Simulation summary

- BiPtS (P213): r2SCAN+rVV10 energy of formation -0.4 eV per atom
- monoclinic Tb2Ir2In (#15): r2SCAN energy of formation -0.9 eV per atom
- wurtz-stannite Li2CdGeO4: r2SCAN+rVV10 energy of formation -2.0 eV per atom
- monoclinic VAl31Bi16Sb16 (#5): r2SCAN+rVV10 energy of formation -0.1 eV per atom
- Sr3Ga2O6 (R-3c): HSE06 energy of formation -2.5 eV per atom
- rhombohedral NaInTe2 (#166): r2SCAN+rVV10 energy of formation -0.7 eV per atom
- orthorhombic CsYZnS3 (#63): r2SCAN+rVV10 energy of formation -1.8 eV per atom
- monoclinic Sc5Te2 (#12): r2SCAN+rVV10 energy of formation -0.7 eV per atom
- tetragonal K2TeI2Cl4 (#87): r2SCAN+rVV10 energy of formation -1.3 eV per atom
- triclinic AgPb7Sn8Te16 (#1): HSEsol energy of formation -0.3 eV per atom
- trigonal NaCaAlF6 (#163): r2SCAN energy of formation -3.8 eV per atom
- cubic terbium dodecaboride (#225): r2SCAN energy of formation -0.3 eV per atom
- Cs2CdSe2 (Ibam): rev-vdW-DF2 energy of formation -1.1 eV per atom
- tetragonal Zr2Ni2Hg (#127): r2SCAN energy of formation -0.4 eV per atom
- tetragonal Ba3Nb2O7 (#139): r2SCAN+rVV10 energy of formation -3.1 eV per atom
- tetragonal Ba8HfSn7O24 (#139): r2SCAN energy of formation -2.6 eV per atom